Compound	Symmetry	Case	Functional	Result
orthorhombic Ge₃KP₃	Pmc2₁	+1.2% biaxial strain in the (001) plane	DFT-LDA	lattice constant a 3.657 Å; lattice constant b 9.022 Å; lattice constant c 10.29 Å; density 3.422 g/cm³; mean distance to the nearest neighbour 2.461 Å; shortest distance from Ge to its first shell of neighbours 2.307 Å
Sb₂Se₃	-	two-dimensional (2D) nanosheet	HSE03	ionization potential 5.50 eV
monoclinic GeSi₄	Cm	-	PBE0@PBE	calculated smallest direct gap 2.137 eV
orthorhombic intermetallic LiZrNbAg	Pmm2	+2% biaxial strain in the (100) plane	DFT (PBE)	volume 18.8 Å³/atom